Calculated properties

We ran PBEsol on a (11-20) film of LiSn2As2 (about 8 Å thick, with Zn for the outermost Sn) and found that its mean distance to the nearest neighbour is 2.527 Å, its height between the outermost atoms is 6.579 Å and its distance from a replaced site to the nearest atom of the rest of the film is 2.404 Å.

We ran PBE+D3(BJ) on a sheet of MnBiInTe4 (R3m) (1 layer) and found that its mean distance to the nearest neighbour is 2.908 Å, its height between the outermost atoms is 10.65 Å and its lattice constant a is 4.202 Å.

When the cubic ZnTe(1 1 0) surface (13.1 Å thick film) is calculated with PBE, the mean distance to the nearest neighbour is 2.640 Å, the distance between the film's outermost nuclei is 11.33 Å and the shortest distance between two atoms is 2.616 Å.

We ran PBE+D3(BJ) on a nanosheet of Ta2ZnS4 (P-3m1) (1 monolayer) and found that its mean distance to the nearest neighbour is 2.476 Å, its height between the outermost atoms is 9.259 Å and its lattice constant a is 3.371 Å.

When the (010) surface of PdNiGe2 (Pmc21) (18.0 Å film) is calculated with r2SCAN, the mean distance to the nearest neighbour is 2.397 Å, the distance between the film's outermost nuclei is 16.86 Å and the shortest distance between two atoms is 2.345 Å.

When a (010) film of NbV (about 14 Å thick ({110} on the underlying cubic axes), with Cr for the outermost V) is calculated with PBE, the mean distance to the nearest neighbour is 2.622 Å, the height between the outermost atoms is 11.55 Å and the distance from a replaced site to the nearest atom of the rest of the film is 2.519 Å.

We ran PBEsol on the (010) surface of TaNbO5 (P21/m) (3.8 Å film) and found that its mean distance to the nearest neighbour is 1.855 Å, its distance between the film's outermost nuclei is 2.234 Å and its shortest distance between two atoms is 1.808 Å.

When the ordered PdSi0.5Ge0.5(0 1 0) surface (Pmc21) (12.3 Å thick film) is calculated with r2SCAN, the mean distance to the nearest neighbour is 2.441 Å, the distance between the film's outermost nuclei is 11.16 Å and the shortest distance between two atoms is 2.362 Å.

When the SrCaTi2O6(1 0 0) surface (I-42m) (10.8 Å thick film) is calculated with PBEsol, the mean distance to the nearest neighbour is 1.972 Å, the distance between the film's outermost nuclei is 10.02 Å and the shortest distance between two atoms is 1.759 Å.

When the Sc2YN3(10-10) surface (P-3m1) (11.3 Å thick film) is calculated with PBEsol, the mean distance to the nearest neighbour is 2.134 Å, the distance between the film's outermost nuclei is 9.774 Å and the shortest distance between two atoms is 1.987 Å.

We ran LDA on the Sn2CGe(11-20) surface (R3m) (3.9 Å thick film) and found that its mean distance to the nearest neighbour is 2.197 Å, its distance between the film's outermost nuclei is 3.220 Å and its shortest distance between two atoms is 2.048 Å.

We ran PBEsol on the (11-20) surface of wurtzite AlP (P63mc) (7.7 Å film) and found that its mean distance to the nearest neighbour is 2.325 Å, its distance between the film's outermost nuclei is 6.157 Å and its shortest distance between two atoms is 2.303 Å.